Task: estimate the PBEsol result for the band of the symmetric C-H stretch of CH2 bonded to C and N (2 modes per cell) at the reacting site after the step O-H* + SiMe3(NEt2) → O-SiMe2(NEt2)* + CH4 on amorphous SiO₂ with 4.1 OH/nm² (A_cell = 1.5 nm²) (remark: not checked against measurements; one small patch, and a learned potential made the glass; the product may have lower forms).
Answer: infrared intensity (per cell, field normal to the surface) 11 km/mol

Task: estimate the rev-vdW-DF2 result for the band of the scissor of NH2 bonded to Si (one mode per cell) at the reacting site before the step N-H* + B2H6 → N-B2H5* + H2 on (0001) face of beta-Si₃N₄ carrying 6.0 NH₂ sites and 6.0 NH sites per nm² (A_cell = 1.5 nm²) (remark: not checked against measurements).
Answer: infrared intensity (per cell, field normal to the surface) 28 km/mol

Task: estimate the r2SCAN+rVV10 result for the band of the rock of PH2 bonded to Si (one mode per cell) at the reacting site after the step PH3(g) → PH2* + H* (at the two atoms of one dimer (bare Si and bare C)) on clean Si(001)-2×1 (2.4 nm² cell) (remark: not checked against measurements; the product may have lower forms).
Answer: infrared intensity (per cell, field normal to the surface) 0.2 km/mol